- trigonal ScBaKF₆ in P3̄1c: r²SCAN Ba quadrupolar coupling constant CQ (absolute value) 31.2 MHz, highest Ba NQR frequency 15.6 MHz, EFG tensor eigenvalue Vzz for Sc 0.70 ×10²¹ V/m², asymmetry parameter of the electric field gradient at Sc 0.00, Sc quadrupolar coupling constant CQ (absolute value) 3.72 MHz, highest Sc NQR frequency 0.797 MHz
- tetragonal GaPtPdLi in I4̄m2: r²SCAN Pd quadrupolar coupling constant CQ (absolute value) 76.0 MHz, highest Pd NQR frequency 22.8 MHz, EFG tensor eigenvalue Vzz for Ga -1.96 ×10²¹ V/m², asymmetry parameter of the electric field gradient at Ga 0.00, Ga quadrupolar coupling constant CQ (absolute value) 8.09 MHz, highest Ga NQR frequency 4.05 MHz
- double perovskite MgCa₂TeO₆: r²SCAN Mg quadrupolar coupling constant CQ (absolute value) 0.994 MHz, highest Mg NQR frequency 0.281 MHz, EFG tensor eigenvalue Vzz for Te -1.01 ×10²¹ V/m², asymmetry parameter of the electric field gradient at Te 0.59
- monoclinic Li₂CuCoP₂O₈ in P2₁/m: r2SCAN+U Co quadrupolar coupling constant CQ (absolute value) 105 MHz, highest Co NQR frequency 21.9 MHz
- hexagonal Al₂Th in P6/mmm: r²SCAN Al quadrupolar coupling constant CQ (absolute value) 0.584 MHz, highest Al NQR frequency 0.175 MHz
- monoclinic NaPdO₅As in C2/c: r²SCAN As quadrupolar coupling constant CQ (absolute value) 11.3 MHz, highest As NQR frequency 6.08 MHz
- monoclinic Pt₈NbTa₂ in C2/m: r²SCAN Nb quadrupolar coupling constant CQ (absolute value) 18.0 MHz, highest Nb NQR frequency 3.00 MHz
- trigonal ScMgRbCl₆ in P3̄1c: r2SCAN+rVV10 Mg quadrupolar coupling constant CQ (absolute value) 0.143 MHz, highest Mg NQR frequency 0.043 MHz, EFG tensor eigenvalue Vzz for Sc -0.016 ×10²¹ V/m², asymmetry parameter of the electric field gradient at Sc 0.00, Sc quadrupolar coupling constant CQ (absolute value) 0.087 MHz, highest Sc NQR frequency 0.019 MHz
- orthorhombic ordered Rb₀.₅K₀.₂₅Na₀.₂₅Cl in Imma: r2SCAN+rVV10 Na quadrupolar coupling constant CQ (absolute value) 0.568 MHz, highest Na NQR frequency 0.317 MHz
- orthorhombic RhVNb in Imma: r²SCAN V quadrupolar coupling constant CQ (absolute value) 1.60 MHz, highest V NQR frequency 0.313 MHz, EFG tensor eigenvalue Vzz for Rh 4.84 ×10²¹ V/m², asymmetry parameter of the electric field gradient at Rh 0.24
- tetragonal Ga₄NbTi₂ in I4/mmm: r²SCAN Nb quadrupolar coupling constant CQ (absolute value) 61.7 MHz, highest Nb NQR frequency 10.3 MHz, EFG tensor eigenvalue Vzz for Ga -6.96 ×10²¹ V/m², asymmetry parameter of the electric field gradient at Ga 0.63, Ga quadrupolar coupling constant CQ (absolute value) 28.8 MHz, highest Ga NQR frequency 15.3 MHz
- Cs3Mn2Cl2F5 in I4/mmm: r2SCAN+U Cl quadrupolar coupling constant CQ (absolute value) 14.6 MHz, highest Cl NQR frequency 7.30 MHz